{"formula": "amorphous-phase InGaZnO4", "case": "O vacancy (charge +1; the missing O was bonded to 1 Ga and 3 Zn; nearest metals Zn at 1.8 Å, Zn at 1.9 Å, Zn at 2.6 Å, Ga at 3.0 Å and In at 3.4 Å)", "xc": "DFT-r2SCAN", "remark": "not checked against measurements; a learned potential made the glass; this form is never the stable one in HSE06", "standard deviation of the whole ESR pattern from In, Ga and H hyperfine splittings [mT]": 11.5, "standard deviation of the whole ESR pattern from In, Ga and H hyperfine splittings (without the nucleus that adds most) [mT]": 9.4, "participation ratio of the spin (as a share of a cell of about 170 atoms)": 0.048}
{"formula": "H2O adsorbed on the α-cristobalite SiO2 (101) surface (4.9 single silanols nm⁻²)", "case": "molecular adsorption, coverage 0.61 nm⁻²", "xc": "r²SCAN+rVV10", "deformation energy of the surface [eV]": 0.24, "deformation energy of the adsorbate [eV]": 0.01, "interaction energy of the deformed adsorbate and surface [eV]": -0.99, "nonlocal dispersion term of the adsorption energy [eV]": -0.07, "zero-point energy change on adsorption [eV]": 0.10, "highest harmonic wavenumber of the adsorbate [cm-1]": 3852}